DFT results

Q: What does HSE06 give for the F$_{\mathrm{O}}$-Mg$_{\mathrm{Al}}$ complex in theta-aluminum(III) oxide (space group C2/m) (in its lowest form at each charge) (remark: not checked against measurements)?
A: The ΔE^f (q = 0, hydrostatic, ΔV/V$_{0}$ = -1.5%) is 107 meV, the ΔE^f (q = 0, hydrostatic, ΔV/V$_{0}$ = +1.5%) is -109 meV, the E$_{form}$(ε$_{biax}$ = -2%) − E$_{form}$(ε$_{biax}$ = 0), (001) plane, q = 0 is 245 meV, the E$_{form}$(ε$_{biax}$ = +2%) − E$_{form}$(ε$_{biax}$ = 0), (001) plane, q = 0 is -257 meV, the ΔE^f (q = 0, σ ∥ [100], ε = -1%) is 24 meV and the ΔE^f (q = 0, σ ∥ [100], ε = +1%) is -24 meV.

Q: What does HSE06 give for the Mg$_{\mathrm{Si}}$-Ti$_{\mathrm{Si}}$ complex in 4H-carborundum (in its lowest form at each charge) (remark: not checked against measurements)?
A: The variation in defect formation energy with Fermi level at the top of the valence band, charge state -1, isotropic volume change of -1.5% is 283 meV, the variation in defect formation energy with Fermi level at the top of the valence band, charge state -1, isotropic volume change of +1.5% is -280 meV, the ΔE$_{form}$ (-2% biaxial strain, (001) plane, q = -1, E$_{F}$ at VBM) is 548 meV, the ΔE$_{form}$ (+2% biaxial strain, (001) plane, q = -1, E$_{F}$ at VBM) is -802 meV, the change in defect formation energy at -1% strain under uniaxial stress along [100] for charge state -1, most favorable orientation, Fermi level at the VBM is 22 meV and the change in defect formation energy at +1% strain under uniaxial stress along [100] for charge state -1, most favorable orientation, Fermi level at the VBM is -222 meV.

Task: estimate the HSE06 result for Hf on Al's site next to Sr on La's site in rhombohedral LaAlO3 (space group R-3c) (in its lowest form at each charge) (remark: rough, as the host's stress is far from linear; the supercell may bias an open shell's anisotropy; not checked against measurements).
Answer: variation in defect formation energy with Fermi level at the top of the valence band, charge state +1, isotropic volume change of -1.5% 316 meV, variation in defect formation energy with Fermi level at the top of the valence band, charge state +1, isotropic volume change of +1.5% -304 meV, ΔE$_{form}$ (+2% biaxial strain, (001) plane, q = +1, E$_{F}$ at VBM) -581 meV, change in defect formation energy at -1% strain under uniaxial stress along [100] for charge state +1, most favorable orientation, Fermi level at the VBM 139 meV and change in defect formation energy at +1% strain under uniaxial stress along [100] for charge state +1, most favorable orientation, Fermi level at the VBM -66 meV

Task: estimate the HSE06 result for Be on Al's site next to S on N's site in wurtzite AlN (space group P63mc) (in its lowest form at each charge) (remark: not checked against measurements).
Answer: variation in defect formation energy with Fermi level at the top of the valence band, charge state +1, isotropic volume change of -1.5% 189 meV, variation in defect formation energy with Fermi level at the top of the valence band, charge state +1, isotropic volume change of +1.5% -191 meV, ΔE$_{form}$ (-2% biaxial strain, (001) plane, q = +1, E$_{F}$ at VBM) 214 meV, ΔE$_{form}$ (+2% biaxial strain, (001) plane, q = +1, E$_{F}$ at VBM) -195 meV, change in defect formation energy at -1% strain under uniaxial stress along [100] for charge state +1, most favorable orientation, Fermi level at the VBM 9 meV and change in defect formation energy at +1% strain under uniaxial stress along [100] for charge state +1, most favorable orientation, Fermi level at the VBM -45 meV

Task: estimate the HSE06 result for the Si$_{\mathrm{Ga}}$-Zn$_{\mathrm{Ga}}$ complex in monoclinic gallium sesquioxide (in its lowest form at each charge) (remark: not checked against measurements).
Answer: ΔE^f (q = 0, hydrostatic, ΔV/V$_{0}$ = -1.5%) -39 meV, ΔE^f (q = 0, hydrostatic, ΔV/V$_{0}$ = +1.5%) 35 meV, E$_{form}$(ε$_{biax}$ = -2%) − E$_{form}$(ε$_{biax}$ = 0), (001) plane, q = 0 -50 meV, E$_{form}$(ε$_{biax}$ = +2%) − E$_{form}$(ε$_{biax}$ = 0), (001) plane, q = 0 37 meV, ΔE^f (q = 0, σ ∥ [100], ε = -1%) -2 meV and ΔE^f (q = 0, σ ∥ [100], ε = +1%) 1 meV

Task: estimate the HSE06 result for the Al$_{\mathrm{Ge}}$-O$_{\mathrm{i}}$ complex in alpha-germanium (in its lowest form at each charge).
Answer: variation in defect formation energy with Fermi level at the top of the valence band, charge state -1, isotropic volume change of -1.5% 109 meV, variation in defect formation energy with Fermi level at the top of the valence band, charge state -1, isotropic volume change of +1.5% -109 meV, strain-induced change in formation energy of the defect in charge state -1 with the Fermi level at the valence band maximum, most favourable orientation, (001) biaxial strain of -2% 75 meV, strain-induced change in formation energy of the defect in charge state -1 with the Fermi level at the valence band maximum, most favourable orientation, (001) biaxial strain of +2% -372 meV, change in defect formation energy at -1% strain under uniaxial stress along [110] for charge state -1, most favorable orientation, Fermi level at the VBM -56 meV and change in defect formation energy at +1% strain under uniaxial stress along [110] for charge state -1, most favorable orientation, Fermi level at the VBM -125 meV

Q: What does HSE06 give for the Nb$_{\mathrm{Hf}}$-Y$_{\mathrm{Hf}}$ complex in monoclinic hafnium(IV) oxide (in its lowest form at each charge) (remark: the supercell may bias an open shell's anisotropy; not checked against measurements)?
A: The variation in defect formation energy with Fermi level at the top of the valence band, charge state -1, isotropic volume change of -1.5% is 108 meV, the variation in defect formation energy with Fermi level at the top of the valence band, charge state -1, isotropic volume change of +1.5% is -97 meV, the ΔE$_{form}$ (-2% biaxial strain, (001) plane, q = -1, E$_{F}$ at VBM) is 263 meV, the ΔE$_{form}$ (+2% biaxial strain, (001) plane, q = -1, E$_{F}$ at VBM) is -239 meV, the formation energy relative to the unstrained crystal at -1% strain under [100] uniaxial stress, charge -1, Fermi energy at the valence band edge is 71 meV and the formation energy relative to the unstrained crystal at +1% strain under [100] uniaxial stress, charge -1, Fermi energy at the valence band edge is -73 meV.

Q: What does HSE06 give for the S$_{\mathrm{As}}$-V$_{\mathrm{Ga}}$ complex in zinc blende gallium monoarsenide (space group F$\bar{4}$3m) (in its lowest form at each charge)?
A: The variation in defect formation energy with Fermi level at the top of the valence band, charge state -1, isotropic volume change of -1.5% is -114 meV, the variation in defect formation energy with Fermi level at the top of the valence band, charge state -1, isotropic volume change of +1.5% is 92 meV, the strain-induced change in formation energy of the defect in charge state -1 with the Fermi level at the valence band maximum, most favourable orientation, (001) biaxial strain of +2% is -64 meV, the change in defect formation energy at -1% strain under uniaxial stress along [110] for charge state -1, most favorable orientation, Fermi level at the VBM is -148 meV and the change in defect formation energy at +1% strain under uniaxial stress along [110] for charge state -1, most favorable orientation, Fermi level at the VBM is -24 meV.

Task: estimate the HSE06 result for the point defect Zr$_{\mathrm{Ga}}$ in 3C-gallium monophosphide (in its lowest form at each charge) (remark: not checked against measurements).
Answer: variation in defect formation energy with Fermi level at the top of the valence band, charge state -1, isotropic volume change of -1.5% 103 meV, variation in defect formation energy with Fermi level at the top of the valence band, charge state -1, isotropic volume change of +1.5% -101 meV, strain-induced change in formation energy of the defect in charge state -1 with the Fermi level at the valence band maximum, most favourable orientation, (001) biaxial strain of -2% 57 meV, strain-induced change in formation energy of the defect in charge state -1 with the Fermi level at the valence band maximum, most favourable orientation, (001) biaxial strain of +2% -306 meV, change in defect formation energy at -1% strain under uniaxial stress along [110] for charge state -1, most favorable orientation, Fermi level at the VBM -25 meV and change in defect formation energy at +1% strain under uniaxial stress along [110] for charge state -1, most favorable orientation, Fermi level at the VBM -75 meV

Q: What does HSE06 give for the V$_{\mathrm{F}}$-V$_{\mathrm{F}}$ complex in cubic CaF$_{2}$ (calcium difluoride) (space group Fm$\bar{3}$m) (in its lowest form at each charge) (remark: the supercell may bias an open shell's anisotropy; not checked against measurements)?
A: The variation in defect formation energy with Fermi level at the top of the valence band, charge state -1, isotropic volume change of -1.5% is 72 meV, the variation in defect formation energy with Fermi level at the top of the valence band, charge state -1, isotropic volume change of +1.5% is -77 meV, the strain-induced change in formation energy of the defect in charge state -1 with the Fermi level at the valence band maximum, most favourable orientation, (001) biaxial strain of -2% is 53 meV, the strain-induced change in formation energy of the defect in charge state -1 with the Fermi level at the valence band maximum, most favourable orientation, (001) biaxial strain of +2% is -299 meV, the change in defect formation energy at -1% strain under uniaxial stress along [110] for charge state -1, most favorable orientation, Fermi level at the VBM is 4 meV and the change in defect formation energy at +1% strain under uniaxial stress along [110] for charge state -1, most favorable orientation, Fermi level at the VBM is -44 meV.

Q: What does HSE06 give for the Be$_{\mathrm{In}}$-Se$_{\mathrm{P}}$ complex in zinc blende indium monophosphide (space group F$\bar{4}$3m) (in its lowest form at each charge)?
A: The ΔE^f (q = 0, hydrostatic, ΔV/V$_{0}$ = -1.5%) is -118 meV, the ΔE^f (q = 0, hydrostatic, ΔV/V$_{0}$ = +1.5%) is 111 meV, the change in defect formation energy at -2% biaxial strain in the (001) plane, most favorable orientation, charge state 0 is -149 meV, the change in defect formation energy at +2% biaxial strain in the (001) plane, most favorable orientation, charge state 0 is 135 meV, the formation enthalpy change of the defect in charge state 0 with uniaxial loading along [110] to -1% strain, preferred orientation is -41 meV and the formation enthalpy change of the defect in charge state 0 with uniaxial loading along [110] to +1% strain, preferred orientation is 29 meV.

Task: estimate the HSE06 result for B on Si's site next to P on Si's site in HfSiO4 (space group I41/amd) (in its lowest form at each charge) (remark: the supercell may bias an open shell's anisotropy; not checked against measurements).
Answer: variation in defect formation energy with Fermi level at the top of the valence band, charge state +1, isotropic volume change of -1.5% -165 meV, variation in defect formation energy with Fermi level at the top of the valence band, charge state +1, isotropic volume change of +1.5% 153 meV, ΔE$_{form}$ (-2% biaxial strain, (001) plane, q = +1, E$_{F}$ at VBM) -133 meV, ΔE$_{form}$ (+2% biaxial strain, (001) plane, q = +1, E$_{F}$ at VBM) 31 meV, change in defect formation energy at -1% strain under uniaxial stress along [100] for charge state +1, most favorable orientation, Fermi level at the VBM -56 meV and change in defect formation energy at +1% strain under uniaxial stress along [100] for charge state +1, most favorable orientation, Fermi level at the VBM -18 meV

Q: What does HSE06 give for Pd on Sn's site in rutile SnO2 (space group P42/mnm) (in its lowest form at each charge) (remark: not checked against measurements)?
A: The ΔE^f (q = 0, hydrostatic, ΔV/V$_{0}$ = -1.5%) is -95 meV, the ΔE^f (q = 0, hydrostatic, ΔV/V$_{0}$ = +1.5%) is 90 meV, the E$_{form}$(ε$_{biax}$ = -2%) − E$_{form}$(ε$_{biax}$ = 0), (001) plane, q = 0 is -165 meV, the E$_{form}$(ε$_{biax}$ = +2%) − E$_{form}$(ε$_{biax}$ = 0), (001) plane, q = 0 is 147 meV, the ΔE^f (q = 0, σ ∥ [100], ε = -1%) is -17 meV and the ΔE^f (q = 0, σ ∥ [100], ε = +1%) is 16 meV.

Q: What does HSE06 give for the Ga$_{\mathrm{Sb}}$-Te$_{\mathrm{Sb}}$ complex in zinc blende gallium(III) antimonide (space group F$\bar{4}$3m) (in its lowest form at each charge) (remark: not checked against measurements)?
A: The variation in defect formation energy with Fermi level at the top of the valence band, charge state -1, isotropic volume change of -1.5% is -22 meV, the variation in defect formation energy with Fermi level at the top of the valence band, charge state -1, isotropic volume change of +1.5% is 17 meV, the strain-induced change in formation energy of the defect in charge state -1 with the Fermi level at the valence band maximum, most favourable orientation, (001) biaxial strain of -2% is -132 meV, the strain-induced change in formation energy of the defect in charge state -1 with the Fermi level at the valence band maximum, most favourable orientation, (001) biaxial strain of +2% is -128 meV, the change in defect formation energy at -1% strain under uniaxial stress along [110] for charge state -1, most favorable orientation, Fermi level at the VBM is -71 meV and the change in defect formation energy at +1% strain under uniaxial stress along [110] for charge state -1, most favorable orientation, Fermi level at the VBM is -31 meV.

Task: estimate the HSE06 result for the Al$_{\mathrm{Y}}$-Si$_{\mathrm{Y}}$ complex in C-type yttrium sesquioxide (in its lowest form at each charge) (remark: not checked against measurements).
Answer: variation in defect formation energy with Fermi level at the top of the valence band, charge state +1, isotropic volume change of -1.5% -364 meV, variation in defect formation energy with Fermi level at the top of the valence band, charge state +1, isotropic volume change of +1.5% 335 meV, strain-induced change in formation energy of the defect in charge state +1 with the Fermi level at the valence band maximum, most favourable orientation, (001) biaxial strain of -2% -696 meV, strain-induced change in formation energy of the defect in charge state +1 with the Fermi level at the valence band maximum, most favourable orientation, (001) biaxial strain of +2% 366 meV, change in defect formation energy at -1% strain under uniaxial stress along [110] for charge state +1, most favorable orientation, Fermi level at the VBM -184 meV and change in defect formation energy at +1% strain under uniaxial stress along [110] for charge state +1, most favorable orientation, Fermi level at the VBM 26 meV

Task: estimate the HSE06 result for F on O's site next to Ti on Mg's site in MgO (space group Fm-3m) (in its lowest form at each charge) (remark: the supercell may bias an open shell's anisotropy; not checked against measurements).
Answer: variation in defect formation energy with Fermi level at the top of the valence band, charge state +1, isotropic volume change of -1.5% 87 meV, variation in defect formation energy with Fermi level at the top of the valence band, charge state +1, isotropic volume change of +1.5% -85 meV, strain-induced change in formation energy of the defect in charge state +1 with the Fermi level at the valence band maximum, most favourable orientation, (001) biaxial strain of -2% 221 meV, strain-induced change in formation energy of the defect in charge state +1 with the Fermi level at the valence band maximum, most favourable orientation, (001) biaxial strain of +2% -114 meV, change in defect formation energy at -1% strain under uniaxial stress along [110] for charge state +1, most favorable orientation, Fermi level at the VBM 68 meV and change in defect formation energy at +1% strain under uniaxial stress along [110] for charge state +1, most favorable orientation, Fermi level at the VBM 7 meV

Q: What does HSE06 give for Ga on Hf's site next to Y on Zr's site in HfZrO4 (space group Pc) (an ordered alloy, in its lowest form at each charge) (remark: not checked against measurements)?
A: The ΔE^f (q = 0, hydrostatic, ΔV/V$_{0}$ = -1.5%) is 170 meV, the ΔE^f (q = 0, hydrostatic, ΔV/V$_{0}$ = +1.5%) is -175 meV, the E$_{form}$(ε$_{biax}$ = -2%) − E$_{form}$(ε$_{biax}$ = 0), (001) plane, q = 0 is 205 meV, the E$_{form}$(ε$_{biax}$ = +2%) − E$_{form}$(ε$_{biax}$ = 0), (001) plane, q = 0 is -278 meV, the ΔE^f (q = 0, σ ∥ [100], ε = -1%) is -8 meV and the ΔE^f (q = 0, σ ∥ [100], ε = +1%) is -2 meV.

Q: What does HSE06 give for the V$_{\mathrm{Cd}}$-V$_{\mathrm{Cd}}$ complex in zinc blende cadmium(II) telluride (in its lowest form at each charge) (remark: the pair may not be bound; not checked against measurements)?
A: The variation in defect formation energy with Fermi level at the top of the valence band, charge state -3, isotropic volume change of -1.5% is -200 meV, the variation in defect formation energy with Fermi level at the top of the valence band, charge state -3, isotropic volume change of +1.5% is 157 meV, the strain-induced change in formation energy of the defect in charge state -3 with the Fermi level at the valence band maximum, most favourable orientation, (001) biaxial strain of -2% is -395 meV, the strain-induced change in formation energy of the defect in charge state -3 with the Fermi level at the valence band maximum, most favourable orientation, (001) biaxial strain of +2% is -157 meV, the change in defect formation energy at -1% strain under uniaxial stress along [110] for charge state -3, most favorable orientation, Fermi level at the VBM is -183 meV and the change in defect formation energy at +1% strain under uniaxial stress along [110] for charge state -3, most favorable orientation, Fermi level at the VBM is -43 meV.

Task: estimate the HSE06 result for the F$_{\mathrm{O}}$-P$_{\mathrm{Si}}$ complex in tetragonal ZrSiO$_{4}$ (zirconium(IV) silicate) (space group I4$_{1}$/amd) (in its lowest form at each charge) (remark: the pair may not be bound; not checked against measurements).
Answer: variation in defect formation energy with Fermi level at the top of the valence band, charge state +2, isotropic volume change of -1.5% 33 meV, variation in defect formation energy with Fermi level at the top of the valence band, charge state +2, isotropic volume change of +1.5% -37 meV, ΔE$_{form}$ (-2% biaxial strain, (001) plane, q = +2, E$_{F}$ at VBM) 73 meV, ΔE$_{form}$ (+2% biaxial strain, (001) plane, q = +2, E$_{F}$ at VBM) -77 meV, change in defect formation energy at -1% strain under uniaxial stress along [100] for charge state +2, most favorable orientation, Fermi level at the VBM -9 meV and change in defect formation energy at +1% strain under uniaxial stress along [100] for charge state +2, most favorable orientation, Fermi level at the VBM -49 meV

Task: estimate the HSE06 result for the Ag$_{\mathrm{Zn}}$-H$_{\mathrm{i}}$ complex in cubic zinc monosulfide (in its lowest form at each charge) (remark: not checked against measurements).
Answer: variation in defect formation energy with Fermi level at the top of the valence band, charge state +1, isotropic volume change of -1.5% 126 meV, variation in defect formation energy with Fermi level at the top of the valence band, charge state +1, isotropic volume change of +1.5% -124 meV, strain-induced change in formation energy of the defect in charge state +1 with the Fermi level at the valence band maximum, most favourable orientation, (001) biaxial strain of -2% 141 meV, strain-induced change in formation energy of the defect in charge state +1 with the Fermi level at the valence band maximum, most favourable orientation, (001) biaxial strain of +2% -106 meV, change in defect formation energy at -1% strain under uniaxial stress along [110] for charge state +1, most favorable orientation, Fermi level at the VBM 46 meV and change in defect formation energy at +1% strain under uniaxial stress along [110] for charge state +1, most favorable orientation, Fermi level at the VBM -39 meV

Task: estimate the HSE06 result for N on O's site next to a vacancy of O in cubic Sc2O3 (space group Ia-3) (in its lowest form at each charge) (remark: the supercell may bias an open shell's anisotropy; not checked against measurements).
Answer: ΔE^f (q = 0, hydrostatic, ΔV/V$_{0}$ = -1.5%) 44 meV, ΔE^f (q = 0, hydrostatic, ΔV/V$_{0}$ = +1.5%) -49 meV, change in defect formation energy at -2% biaxial strain in the (001) plane, most favorable orientation, charge state 0 31 meV, change in defect formation energy at +2% biaxial strain in the (001) plane, most favorable orientation, charge state 0 -104 meV, formation enthalpy change of the defect in charge state 0 with uniaxial loading along [110] to -1% strain, preferred orientation -3 meV and formation enthalpy change of the defect in charge state 0 with uniaxial loading along [110] to +1% strain, preferred orientation -33 meV

Q: What does HSE06 give for the Be$_{\mathrm{Ga}}$-Mn$_{\mathrm{Ga}}$ complex in wurtzite gallium mononitride (space group P6$_{3}$mc) (in its lowest form at each charge) (remark: not checked against measurements)?
A: The variation in defect formation energy with Fermi level at the top of the valence band, charge state +1, isotropic volume change of -1.5% is -142 meV, the variation in defect formation energy with Fermi level at the top of the valence band, charge state +1, isotropic volume change of +1.5% is 127 meV, the ΔE$_{form}$ (-2% biaxial strain, (001) plane, q = +1, E$_{F}$ at VBM) is -374 meV, the ΔE$_{form}$ (+2% biaxial strain, (001) plane, q = +1, E$_{F}$ at VBM) is 444 meV, the change in defect formation energy at -1% strain under uniaxial stress along [100] for charge state +1, most favorable orientation, Fermi level at the VBM is -26 meV and the change in defect formation energy at +1% strain under uniaxial stress along [100] for charge state +1, most favorable orientation, Fermi level at the VBM is 86 meV.

Q: What does HSE06 give for the Al$_{\mathrm{Si}}$-S$_{\mathrm{O}}$ complex in alpha-quartz silicon(IV) oxide (in its lowest form at each charge) (remark: the supercell may bias an open shell's anisotropy; not checked against measurements)?
A: The ΔE^f (q = 0, hydrostatic, ΔV/V$_{0}$ = -1.5%) is 70 meV, the ΔE^f (q = 0, hydrostatic, ΔV/V$_{0}$ = +1.5%) is -66 meV, the E$_{form}$(ε$_{biax}$ = -2%) − E$_{form}$(ε$_{biax}$ = 0), (001) plane, q = 0 is 186 meV, the E$_{form}$(ε$_{biax}$ = +2%) − E$_{form}$(ε$_{biax}$ = 0), (001) plane, q = 0 is -164 meV, the formation enthalpy change of the defect in charge state 0 with uniaxial loading along [100] to -1% strain, preferred orientation is 13 meV and the formation enthalpy change of the defect in charge state 0 with uniaxial loading along [100] to +1% strain, preferred orientation is -72 meV.

Q: What does HSE06 give for the point defect S$_{\mathrm{O}}$ in alpha-quartz germanium(IV) oxide (in its lowest form at each charge) (remark: not checked against measurements)?
A: The ΔE^f (q = 0, hydrostatic, ΔV/V$_{0}$ = -1.5%) is 63 meV, the ΔE^f (q = 0, hydrostatic, ΔV/V$_{0}$ = +1.5%) is -60 meV, the E$_{form}$(ε$_{biax}$ = -2%) − E$_{form}$(ε$_{biax}$ = 0), (001) plane, q = 0 is 123 meV, the E$_{form}$(ε$_{biax}$ = +2%) − E$_{form}$(ε$_{biax}$ = 0), (001) plane, q = 0 is -115 meV, the formation enthalpy change of the defect in charge state 0 with uniaxial loading along [100] to -1% strain, preferred orientation is 8 meV and the formation enthalpy change of the defect in charge state 0 with uniaxial loading along [100] to +1% strain, preferred orientation is -47 meV.

Q: What does HSE06 give for the point defect Sn$_{\mathrm{Zn}}$ in zinc blende ZnTe (in its lowest form at each charge) (remark: not checked against measurements)?
A: The ΔE^f (q = 0, hydrostatic, ΔV/V$_{0}$ = -1.5%) is 130 meV, the ΔE^f (q = 0, hydrostatic, ΔV/V$_{0}$ = +1.5%) is -126 meV, the E$_{form}$(ε$_{biax}$ = -2%) − E$_{form}$(ε$_{biax}$ = 0), (001) plane, q = 0 is 147 meV, the E$_{form}$(ε$_{biax}$ = +2%) − E$_{form}$(ε$_{biax}$ = 0), (001) plane, q = 0 is -167 meV, the ΔE^f (q = 0, σ ∥ [110], ε = -1%) is 32 meV and the ΔE^f (q = 0, σ ∥ [110], ε = +1%) is -47 meV.

Q: What does HSE06 give for the B$_{\mathrm{C}}$-Sn$_{\mathrm{C}}$ complex in diamond (carbon) (in its lowest form at each charge) (remark: the pair may not be bound)?
A: The variation in defect formation energy with Fermi level at the top of the valence band, charge state -1, isotropic volume change of -1.5% is 804 meV, the variation in defect formation energy with Fermi level at the top of the valence band, charge state -1, isotropic volume change of +1.5% is -787 meV, the strain-induced change in formation energy of the defect in charge state -1 with the Fermi level at the valence band maximum, most favourable orientation, (001) biaxial strain of -2% is 1754 meV, the strain-induced change in formation energy of the defect in charge state -1 with the Fermi level at the valence band maximum, most favourable orientation, (001) biaxial strain of +2% is -2086 meV, the change in defect formation energy at -1% strain under uniaxial stress along [110] for charge state -1, most favorable orientation, Fermi level at the VBM is 408 meV and the change in defect formation energy at +1% strain under uniaxial stress along [110] for charge state -1, most favorable orientation, Fermi level at the VBM is -525 meV.

Task: estimate the HSE06 result for the In$_{\mathrm{Zn}}$-V$_{\mathrm{Zn}}$ complex in wurtzite zinc monoxide (space group P6$_{3}$mc) (in its lowest form at each charge) (remark: not checked against measurements).
Answer: ΔE^f (q = 0, hydrostatic, ΔV/V$_{0}$ = -1.5%) 95 meV, ΔE^f (q = 0, hydrostatic, ΔV/V$_{0}$ = +1.5%) -116 meV, E$_{form}$(ε$_{biax}$ = -2%) − E$_{form}$(ε$_{biax}$ = 0), (001) plane, q = 0 203 meV, E$_{form}$(ε$_{biax}$ = +2%) − E$_{form}$(ε$_{biax}$ = 0), (001) plane, q = 0 -327 meV, formation enthalpy change of the defect in charge state 0 with uniaxial loading along [100] to -1% strain, preferred orientation 29 meV and formation enthalpy change of the defect in charge state 0 with uniaxial loading along [100] to +1% strain, preferred orientation -44 meV